Simulation summary

Q: What does hybrid DFT (HSE06) give for Rb$_{2}$AsSnH (space group P2$_{1}$/m, monoclinic)?
A: The volume is 32 Å³ per atom.

Task: estimate the MACE-MPA-0 (machine-learned potential) result for NiPtFe$_{2}$Mn$_{2}$ (space group Amm2, orthorhombic).
Answer: volume 13 Å³ per atom